Calculations on ordered RuCu$_{2}$Al$_{2.5}$In$_{1.5}$ (C2) with PBEsol yield a ρ$_{calc}$ of 6.957 g/cm^3, a nearest-neighbor distance averaged over all atoms of 2.547 Å, a lattice parameter along the a axis of 6.008 Å, a b of 12.42 Å, a length of lattice vector c of 5.986 Å and a ∠(a, c) of the conventional cell of 90.80 deg.
Calculations on Cs2InCrI6 (Fm-3m) with r2SCAN50 (remark: not the ground state) yield a calculated band gap of 2.81 eV.
With HSE06, we obtain for SbNO (I2$_{1}$2$_{1}$2$_{1}$) a V/N of 20.5 Å^3/atom.
With LDA, we obtain for zinc-blende Si$_{0.5}$Ge$_{0.5}$ (-2.4% uniaxial deformation along [001]) a V/N of 20.5 Å^3/atom.
Calculations on VNi$_{2}$Si (Pmc2$_{1}$) with LDA yield a N(E) within ~0.2 eV of E$_{F}$ of 0.743 states/eV per atom.
Calculations on BiSn$_{2}$Au (R-3m) with PBEsol yield a V/N of 27.1 Å^3/atom.
Calculations on PdTi$_{6}$Se$_{2}$ (P-62m) with HSE06 yield a N(E) within ~0.2 eV of E$_{F}$ of 0.332 states/eV per atom, a Hill-averaged shear modulus G$_{H}$ of 75.93 GPa, a Young's modulus E in the Hill approximation of 194.4 GPa, a c$_{11}$ of 253.6 GPa, a c$_{12}$ of 108.3 GPa and a c$_{13}$ of 95.69 GPa.
With LDA, we obtain for Cs$_{2}$GeCl$_{5}$Br (I4mm) (+1.5% uniaxial deformation along [001]) a calculated band gap of 1.90 eV.
Calculations on GaFe$_{2}$La (P6$_{3}$/mmc) (in the LaFe$_{2}$Si lattice) with PBEsol yield a S-wave velocity of the polycrystalline material of 2.402 km/s and a Debye temperature Θ$_{D}$ from the average sound velocity of 307.6 K.
Calculations on BeRb$_{4}$AsP (R3m) with PET-OMAD-S (machine-learned potential) yield a c$_{44}$ of 4.14 GPa, a polycrystalline Poisson's ratio ν (Hill average) of 0.311, a polycrystalline longitudinal sound velocity of 2.868 km/s, a S-wave velocity of the polycrystalline material of 1.502 km/s and a Debye temperature Θ$_{D}$ from the average sound velocity of 151.2 K.
Calculations on AlNi$_{12}$P$_{3}$ (P4/mmm) ((100)-plane biaxial strain: +0.8%) with HISS yield a N(E) within ~0.4 eV of E$_{F}$ of 0.357 states/eV per atom, an E$_{strained}$ − E$_{unstrained}$ of 1.327 meV/atom and an average in-plane normal stress (+ tensile, − compressive) of 2.489 GPa.
Calculations on ordered In$_{0.5}$Ga$_{0.5}$P$_{0.5}$Sb$_{0.5}$ (P3m1) with LDA yield a V/N of 26.2 Å^3/atom.
With rev-vdW-DF2, we obtain for ScBN$_{2}$ (P-6m2) a N(E) within ~0.4 eV of E$_{F}$ of 0.309 states/eV per atom.
With r²SCAN, we obtain for ordered CoZnSn$_{0.5}$Si$_{0.5}$ (Amm2) a ρ$_{calc}$ of 7.239 g/cm^3, a nearest-neighbor distance averaged over all atoms of 2.395 Å, a lattice parameter along the a axis of 4.286 Å, a b of 5.339 Å, a length of lattice vector c of 7.929 Å and an average of the 6 shortest interatomic distances from the Si site of 2.484 Å.
Calculations on IrRbS$_{2}$ (P6$_{3}$/mmc) with PET-OMat-S (machine-learned potential) yield a bulk modulus of 64 GPa.
With vdW-DF2, we obtain for Zr$_{6}$CN$_{5}$ (C2/m) (-1% uniaxial deformation along [010]) a N(E) within ~0.4 eV of E$_{F}$ of 0.316 states/eV per atom, an E$_{strained}$ − E$_{unstrained}$ of 1.365 meV/atom and a uniaxial normal stress (compression negative) of -3.355 GPa.